Calculated properties

α-cristobalite SiO2(101), θ(F) = 4.9 nm⁻², ligand transfer F* + SiCl4 → Cl* + SiFCl3, which hands Cl to a top Si atom (originally bonded to 3 O and 1 F), 1.63 nm^2 surface supercell by ωB97M-V//r²SCAN+rVV10 (remark: not checked against measurements) -> adsorption energy before reaction (negative if bound) -0.39 eV, reaction energy (from the separated reactants to the separated products) -0.02 eV, reaction energy (from the separated reactants to the adsorbed products, before desorption) -0.42 eV, desorption energy of the gaseous product 0.40 eV
otherwise Cl-covered Si(001)-2×1, reaction SnH4(g) → SnH3* + H* (dissociative adsorption) at the two atoms of one dimer (bare Si and bare Si), 2.36 nm² cell by HSE06-D3(BJ)//r²SCAN+rVV10 (remark: not checked against measurements) -> adsorption energy before reaction (negative if bound) -1.05 eV, reaction energy (from the separated reactants to the product) -2.86 eV
H-terminated Si(001)-(2×1), reaction SiH3(g) + H* → SiH4(g) (abstraction by a radical) at a surface Ge atom next to Ge, periodic surface cell, 2.36 nm² by r²SCAN+rVV10 (remark: not checked against measurements) -> adsorption energy before reaction (negative if bound) -0.20 eV, reaction energy (from the separated reactants to the separated products) -0.77 eV, reaction energy (from the separated reactants to the adsorbed products, before desorption) -0.99 eV, desorption energy of the gaseous product 0.22 eV